Formula  Space group  Case  Functional  Remark  Indium-115 isotropic HFC constant [MHz]  Axial hyperfine parameter b for indium-115 (with A∥ = a + 2b) [MHz]
bixbyite In₂O₃  Ia3̄  N_O-Hᵢ, charge +1, spin 1/2, about C1 symmetry, nucleus: In with 5 O at 2.15 to 2.23 Å and 1 N at 2.19 Å, 2.19 Å from the atom with the most spin  HSE06  this charge is never the stable one; the isotropic part lacks core polarization  -164  -0.92
ZnGaInO₄  P2/m  Si_Ga-V_Zn, Ga and Zn ordered in rows, charge 0, spin 1/2, about C1 symmetry, nucleus: In with 6 O at 2.10 to 2.28 Å, 4.59 Å from the atom with the most spin  DD-PBE0 on HSE06 geometries  this charge is never the stable one; the isotropic part lacks core polarization  -13.2  0.43